| compound | system | functional | remark | result |
|---|---|---|---|---|
| Si0.5Ge0.5(100), with OH on each dimer's Si and H on its Ge, on alternate sides of the row | N atom (in N2, which has no bond to the surface; bonded to N; accepting an H bond from O; one of 2 alike) of reacted N2O (split into N2 (with no bond to the surface) and O (on Si)), coverage 0.82 per nm² | r2SCAN ΔSCF on r2SCAN+rVV10 geometries | one random arrangement of the alloy; other products may be lower; less sure, as electrons probably drifted into a level that the hole pulls down; a charge-transfer final state, so the main line may lie higher | core-level N 1s binding energy (from the vacuum level of the adsorbate-free surface, calibrated to one measured line) 405.68 eV |
| Ge(100)-(2×1), with one SH and one H on each dimer, and every SH on the same side of the row | band of the S-H stretch of SH bonded to Ge (one mode per cell), 1.3 nm² cell | r2SCAN+rVV10 | - | mean length of the stretching bonds 1.344 Å; Cartesian force constant between the bond's two atoms (along the bond) 25.1 eV/Å² |